Computed values

hydroxylated (0001) slab of wurtzite ZnO (bridging OH: 5.6 nm⁻²), O atom (in C2H7O3Sn; bonded to C and Sn) of the adsorbed product of the step O-Sn(OMe)3* + H2O → O-Sn(OH)(OMe)2* + MeOH (earlier: Sn(OMe)4 monomer binds at O-H and loses OMe as MeOH), coverage 0.92 per nm²; r²SCAN ΔSCF on r²SCAN+rVV10 geometries (remark: its lab check passed, but had no case like this; the slab has an unscreened polarization field; the product may have lower forms); final-state contribution to the O 1s core-level shift relative to the substrate peak 1.04 eV